Calculated properties

When chd adsorbed on Ru(0001) precovered with 1.9 (MeCp) per nm² (1.59 nm² cell, chd: 1,3-cyclohexadiene) is calculated with RPBE//rev-vdW-DF2 (remark: the same calculation in rev-vdW-DF2 missed its lab check on clean surfaces), the chemisorption or physisorption energy (negative if bound) is -0.04 eV.
We ran optB88-vdW//rev-vdW-DF2 on the elementary step *SiHCl3 → *SiHCl2 + *Cl on Si-terminated C54-TiSi2(111) in the presence of 4.4 preadsorbed CH3CH(CH3)O per nm² (cell cross-section 1.36 nm^2) (remark: the same calculation in rev-vdW-DF2 missed its lab check on clean surfaces' barriers; the surface itself rearranges; the layer rearranges into a higher form than its reference, and a lower one may exist; an adsorbed state may be short-lived; the layer has a lower arrangement that the search missed; counts from the reactant's rearranged layer; the search may have missed a lower arrangement of the layer; the barrier may be too low, as DFT didn't follow the whole path; a lower path may have been missed) and found that its transition-state energy relative to the separately adsorbed products is 0.95 eV.
We ran harmonic transition-state theory on RPBE//rev-vdW-DF2 on the surface reaction Al(N(CH3)2)Cl(ads) → Al(N(CH3)2)(ads) + Cl(ads) on NiAl(100) with Al termination and found that its log10 of the forward rate constant in s⁻¹ at 200 °C is 4.2, its log10 of the forward rate constant in s⁻¹ at 300 °C is 5.6, its log10 of the forward rate constant in s⁻¹ at 400 °C is 6.5 and its log10 of the reverse rate coefficient in s⁻¹ per surface site at 300 °C, for unit coverages of the reacting species is 7.0.
When the reaction Si-C + HBr → Si-Br + H-C of one molecule with one Si-C bond in OSG (SiCOH) with a Si-CH2-Si to Si-O-Si ratio of 1:3 (Si32C16O48H32 cell) (attack on Si bonded to 2 O and 2 C, cleaving one typical 1.85 Å bond to C that carries 2 H and 2 Si, at 109°, 109° and 110° to that bond) is calculated with rev-vdW-DF2 on r2SCAN+rVV10 geometries (remark: barely checked against measurements; the glass is a bond-switching model; probably about 0.2 eV too low, to judge by coupled cluster on molecules), the barrier height ΔE‡ relative to the infinitely separated molecule and glass is 1.47 eV and the transition-state energy above the molecule's lowest state beside the bond is 1.19 eV.